crystal & space group & system & theory & remark & result \\
\hline
hydroxylated monoclinic ZrO2(-111), with 4.5 bridging OH per nm², carrying the product of O-H* + MoO2Cl2 → O-MoO2Cl* + HCl & - & H2 adsorbed, 1.33 nm² slab cell, gas phase at 10 Pa & transition-state theory on HSE06-D3(BJ)//r2SCAN+rVV10 & not checked against measurements; the precursor's own reaction is doubtful & log10 of the equilibrium fractional coverage by the intact molecule at 250 °C, ignoring reactions -7.8 \\
amorphous Al₂O₃ surface with OH at an areal density of 7.2 nm⁻² & - & Si atom (in a molecule with no bond to the surface; bonded to 3 C and Cl) of intact adsorbed SiMe3Cl, coverage = 0.90/nm2 & HSE06 ΔSCF on r2SCAN+rVV10 geometries & its lab check passed, but had no case like this; one small patch, and a learned potential made the glass; the surface is metastable, as it has a lower form; at best metastable, as a reacted form is lower & Si 2p3/2 XPS peak position on a binding-energy scale zeroed at the adsorbate-free surface's vacuum level and calibrated with one measured line 106.16 eV \\
methylated a-SiO₂ (SiOCH model) with 2.8 Si-CH₃ and 1.4 OH per nm² & - & reaction OH* + Si(OH)(OtBu)3 → C12H27O4Si* + H2O (Si(OH)(OtBu)3 = tris(tert-butoxy)(hydroxy)silane), 1.45 nm² slab cell, gas phase at 10 Pa & transition-state theory on optB88-vdW//r2SCAN+rVV10 & r2SCAN+rVV10 missed its lab check on sticking probabilities; one patch of a glass that a learned potential made; the slab may have a lower form; with estimated vibrations & log10 of the rate constant from the adsorbed state in s⁻¹ at 250 °C -1.9 \\
gaseous HfCl4(SMe2) & - & name: tetrachloro(dimethyl sulfide)hafnium & ωB97M-V without VV10//ωB97X-D3(BJ) & - & dipole moment μ 5.59 D \\
HfZrO4 & Pc & C on O's site next to C on O's site, polar orthorhombic phase, Hf and Zr in alternate (001) planes, charge -2, at a 4-fold site of O and a 3-fold site of O, C1 symmetry, local vibrational mode: the 2nd highest of 2, an asymmetric Hf-C-Zr stretch & r2SCAN & its lab check passed, but had no case like this; may lie within the host's longitudinal optical band & ν_harm 798 cm⁻¹; harmonic frequency with ¹⁸O substituted for ¹⁶O at a nearby O site 796 cm⁻¹ \\
the gas-phase dissociation GeEt3Cl⁻ → GeEt3 + Cl⁻ & - & - & ωB97M-V//ωB97X-D3(BJ) & not checked against measurements; the ion is at best metastable; a dipole-bound anion wouldn't show in this basis & dissociation energy D_0 0.64 eV \\
Si(111) slab with every first-layer Si singly terminated by H & - & C atom (in C5H9O2; bonded to H, O and 2 C) of reacted acetylacetone (enol) (turned into C5H9O2 (with H from the slab, on Si)), coverage = 0.87/nm2 & PBEsol ΔSCF on r2SCAN+rVV10 geometries & other products may be lower & C 1s XPS peak position on a binding-energy scale zeroed at the adsorbate-free surface's vacuum level and calibrated with one measured line 291.04 eV \\
a-In-Zn-O (cation ratio In:Zn = 1:2) & - & O atom (bonded to 2 In and 3 Zn; 3.07 Å from the defect) at interstitial H (charge +1; as a hydroxyl; nearest metals Zn at 2.5 Å, In at 2.5 Å, In at 2.7 Å, In at 2.7 Å and In at 2.8 Å) & HSE06 on r2SCAN geometries & such values missed their lab check; a learned potential made the glass & ¹⁷O quadrupole coupling constant (C_Q) 2.83 MHz \\
SiH2(NHtBu)2 adsorbed on fluorinated monoclinic HfO2(-111), with 18.3 F per nm² & - & adsorbed as the whole molecule, 0.76 per square nanometre & rev-vdW-DF2//r2SCAN+rVV10 & not checked against measurements; the surface is metastable, as it has a lower form; a bond of the surface opens & adsorption energy (negative if bound) -0.92 eV \\
Σ7 (321)[-111] symmetric tilt grain boundary in bcc Mo & - & pulled along its normal at 0 K with the lateral lattice held, 30-site bicrystal 2.7 Å across at its narrowest with boundaries 13 Å apart & r2SCAN & not checked against measurements & change in the ideal tensile strength from the perfect crystal's (that being pulled the same way in its smallest cell) -44.9 % \\
wurtzite Al0.67Sc0.33N with Ca on 8.33% of the cation sites and O on 8.33% of the anion sites & - & stress-free, one quasi-random Al28Sc16Ca4N44O4 cell & r2SCAN+rVV10 & - & ECN of Al 4.0; mean bond distance of Al to its bonded neighbours 1.908 Å; ECN of Sc 4.0; mean bond distance of Sc to its bonded neighbours 2.080 Å; ECN of Ca 4.2; mean bond distance of Ca to its bonded neighbours 2.255 Å \\
alpha-Ga2O3 & R-3c & Zn on Ga's site, charge -1, no free-carrier scattering, 1e20 defects/cm³, averaged over directions & HSE06 (partly with r2SCAN force constants) + T-matrix and Boltzmann transport & the same calculation in r2SCAN missed its lab check on dopants that give free carriers; the defect's scattering is probably a little low & lattice thermal conductivity at 300 K with defect scattering from force-constant changes only 14.3 W m⁻¹ K⁻¹ \\
P21/c-phase HfO₂ with an uncompensated oxygen-vacancy concentration of 3.12% of oxygen sites & - & Hf₃₂O₆₂ cell, energetically most favorable orientation of this phase when held to the polar phase's (111) plane at 0% equibiaxial strain & LDA & not checked against measurements; the monoclinic phase is strongly distorted & direction-averaged clamped-strain static permittivity 22.7; static permittivity normal to the film at fixed strain, with its long axis at about 55° to the film's normal, its twofold axis at about 55° to the film's normal and the normal within its acute angle 19.8; ⟨ε_∞⟩ 5.52; smallest principal component of the clamped static dielectric tensor 15.7; median principal value of the static relative permittivity tensor, constant strain 21.6; largest principal static dielectric constant at fixed strain 30.8 \\
CsCl-type RuAl bicrystal with P-for-Al substitution at its Σ5 (310)[001] symmetric tilt boundary & - & solute concentration per unit boundary area: 1.18 nm⁻² & r2SCAN & - & shortest phosphorus-ruthenium distance 2.29 Å; shortest phosphorus-aluminum distance 2.81 Å; Q_Bader of solute P -0.30 e; extra boundary-normal displacement of the grains compared with the clean boundary (positive = expansion) -0.03 Å \\
Mo self-diffusion along the coincidence interface of Mo(110) with bcc Ta(110) & - & domain matching at 9:8 surface unit cells, 19.5° twist, Ta carrying strains of 1.1% and 1.1% & RPBE & the same calculation in r2SCAN missed its lab check; an idealized interface; metastable, as the host can rebuild around the defect; the defect probably lies lower away from the interface; an atom of the conductor has entered the other material & energy required to form a Mo self-interstitial 7.63 eV \\
Lu₂Zn₁₇ intermetallic & R3̄m & r²SCAN geometry & r2SCAN + spin-orbit coupling + Boltzmann transport with a constant mean free path & the same calculation in r2SCAN missed its lab check; the mean Hall coefficient's sign depends on the scattering that is assumed & ordinary low-field Hall coefficient R_H for B ∥ a at 295 K (negative for electrons) 1.12 ×10⁻¹⁰ m³/C; ordinary weak-field Hall coefficient at 295 K with the field along the c axis (negative for electron-like carriers) 3.20 ×10⁻¹⁰ m³/C; ordinary R_H at 295 K (low-field limit, directional average, negative if electron-like) 1.82 ×10⁻¹⁰ m³/C \\
clean cobalt (0001) surface & - & reaction Hf(NMe2)4 → Hf(NMe2)3* + NMe2* (Hf(NMe2)4 = tetrakis(dimethylamido)hafnium) at a full inhibitor layer of aniline (bound by aniline → C6H6N* + ½ H2; 2.0 per nm²), 1.47 nm² slab cell, gas phase at 10 Pa & transition-state theory on rev-vdW-DF2//r2SCAN+rVV10 & not checked against measurements; the inhibitors move aside, over an unknown barrier; the product can fall back, so it assumes a further step that takes 1 s; with estimated vibrations & base-10 logarithm of the per-site net rate in s⁻¹ at 150 °C, assuming no competing reactions -13.5; base-10 logarithm of the per-site net rate in s⁻¹ at 250 °C, assuming no competing reactions -14.4; base-10 logarithm of the per-site net rate in s⁻¹ at 350 °C, assuming no competing reactions -15.1 \\
bixbyite scandia & - & Sb(Sc), at the 8a Wyckoff position with 6 O nearest neighbours, average distance 2.12 Å & G0W0@r2SCAN + r2SCAN relaxation energies & the host's gap may be too narrow; not converged with the cell's size; not checked against measurements & transition level ε(2+/0) measured from the VBM 3.72 eV \\
amorphous In-Ga-Zn oxide (In:Ga:Zn = 4:1:1) & - & O atom (bonded to 3 In and 1 Zn; 2.83 Å from the defect) at interstitial H (charge -1; as H on metal; nearest metals Zn at 1.8 Å, In at 1.8 Å, In at 2.8 Å, Ga at 2.9 Å and In at 3.0 Å) & r2SCAN & such values missed their lab check; a learned potential made the glass; usually not the lowest form at this charge & ¹⁷O quadrupole coupling constant (C_Q) 2.30 MHz; η (EFG) 0.17 \\
W (tungsten) & Im3̄m & Sᵢ & RPBE + defect scattering theory & spin-orbit coupling would change it & residual resistivity per atomic percent in the dilute limit 17.9 μΩ cm per at.% \\
the reaction Ir(acac)(CO)* → Ir(CO)* + acac* on Ir(111) & - & acac: acetylacetonate & rev-vdW-DF2 & the saddle has no imaginary mode on a rigid slab & r(Ir···O) of the scissile bond in the transition structure 2.97 Å; net Bader charge of the adsorbate at the transition state -0.29 e; zero-point energy correction to the forward activation energy -0.06 eV \\
isolated Pd⁰–Hf⁰ atom pair & - & lowest-energy state found, separate α and β spatial orbitals & scalar-relativistic Hartree-Fock & unlike r2SCAN's & difference between the numbers of majority- and minority-spin electrons at 0.8 Å 4; difference between the numbers of majority- and minority-spin electrons at 1 Å 4; difference between the numbers of majority- and minority-spin electrons at 1.1 Å 4; difference between the numbers of majority- and minority-spin electrons at 1.8 Å 0.00; difference between the numbers of majority- and minority-spin electrons at 2 Å 0.00; difference between the numbers of majority- and minority-spin electrons at 2.2 Å 0.00 \\
amorphous 1:2:1 indium-gallium-zinc oxide & - & Ga atom (neighbours O at 1.87, 1.91 and 1.92 Å; nearest metal Zn at 2.99 Å; 1.64 Å from the defect) with the most spin in its sphere at an O vacancy (charge +1; the missing O was bonded to 2 Ga and 1 Zn; nearest metals Ga at 1.6 Å, Zn at 2.6 Å, Ga at 2.7 Å, Ga at 2.9 Å and Ga at 3.1 Å) & HSE06 on r2SCAN geometries & not checked against measurements; a learned potential made the glass; this method's Ga and In couplings were 30 to 70% too small in two measured radicals; the isotropic part lacks core polarization; this form is never the stable one in HSE06 & A_iso(⁶⁹Ga) 3231 MHz; ⁶⁹Ga hyperfine tensor principal component with the smallest absolute value 3156 MHz; intermediate-magnitude principal value of the ⁶⁹Ga hyperfine tensor 3158 MHz; largest-magnitude principal value of the ⁶⁹Ga hyperfine tensor 3379 MHz \\
wurtzite AlN with Lu on 8.33% of the cation sites & - & (0001) film at +2% biaxial strain, one quasi-random Al44Lu4N48 cell, single domain & r2SCAN & not checked against measurements & piezoelectric tensor component e33 2.09 C m⁻²; piezoelectric tensor component e31 -0.52 C m⁻²; piezoelectric tensor component e15 -0.16 C m⁻²; e31,f piezoelectric coefficient of a substrate-clamped film -1.34 C m⁻² \\